{"compound": "L12 TaCo3(111) surface", "system": "4.1-Å-thick slab", "method": "DFT (PBEsol)", "⟨d_NN⟩ [Å]": 2.419, "film thickness (nucleus to nucleus) [Å]": 1.948, "smallest interatomic separation [Å]": 2.419}
{"compound": "orthorhombic lead chloride(100) surface", "system": "11.3-Å-thick slab", "method": "DFT (PBEsol)", "⟨d_NN⟩ [Å]": 2.781, "film thickness (nucleus to nucleus) [Å]": 10.38, "smallest interatomic separation [Å]": 2.622}
{"compound": "GdZn", "space_group": "Pm-3m", "system": "(110) surface, 7.7 Å film", "method": "DFT (PBE)", "⟨d_NN⟩ [Å]": 3.073, "film thickness (nucleus to nucleus) [Å]": 5.008, "smallest interatomic separation [Å]": 3.061}
{"compound": "Hf3Sb(0001) surface", "space_group": "#194", "system": "5.2-Å-thick slab", "method": "DFT (PBE)", "⟨d_NN⟩ [Å]": 2.996, "film thickness (nucleus to nucleus) [Å]": 3.111, "smallest interatomic separation [Å]": 2.949}
{"compound": "GeAsSe", "space_group": "#52", "system": "free-standing 2D crystal, 3L", "method": "r2SCAN+D3(BJ)", "⟨d_NN⟩ [Å]": 2.391, "z_max − z_min of the atomic positions [Å]": 15.35, "average interlayer spacing [Å]": 5.994}
{"compound": "Bi3SbSe3Te3", "space_group": "#6", "system": "free-standing 2D crystal, 2L", "method": "PBE+D3(BJ)", "⟨d_NN⟩ [Å]": 2.916, "z_max − z_min of the atomic positions [Å]": 17.61, "average interlayer spacing [Å]": 9.960}
{"compound": "In3PSb2", "space_group": "Imm2", "system": "(010) surface, 20.1 Å film", "method": "DFT (PBEsol)", "⟨d_NN⟩ [Å]": 2.642, "film thickness (nucleus to nucleus) [Å]": 18.38, "smallest interatomic separation [Å]": 2.526}
{"compound": "wurtzite zinc sulfide(10-10) surface", "system": "16.4-Å-thick slab", "method": "DFT (PBEsol)", "⟨d_NN⟩ [Å]": 2.285, "film thickness (nucleus to nucleus) [Å]": 14.55, "smallest interatomic separation [Å]": 2.197}
{"compound": "InNbP2Br2", "space_group": "#6", "system": "free-standing 2D crystal, 1 layer thick", "method": "PBE+D3(BJ)", "⟨d_NN⟩ [Å]": 2.533, "z_max − z_min of the atomic positions [Å]": 3.231, "lattice parameter a [Å]": 3.677, "cell parameter along the b axis [Å]": 6.713}
{"compound": "GaSb", "space_group": "P4/mmm", "system": "(110) surface, 8.7 Å film", "method": "DFT (PBE)", "⟨d_NN⟩ [Å]": 2.856, "film thickness (nucleus to nucleus) [Å]": 5.832, "smallest interatomic separation [Å]": 2.842}
{"compound": "matlockite-type BaFI", "space_group": "P4/nmm", "system": "(100) surface, 4.6 Å film", "method": "DFT (PBEsol)", "⟨d_NN⟩ [Å]": 2.844, "film thickness (nucleus to nucleus) [Å]": 4.055, "smallest interatomic separation [Å]": 2.553}
{"compound": "CdMnS2(100) surface", "space_group": "#31", "system": "8.2-Å-thick slab", "method": "DFT (PBE)", "⟨d_NN⟩ [Å]": 2.400, "film thickness (nucleus to nucleus) [Å]": 6.595, "smallest interatomic separation [Å]": 2.332}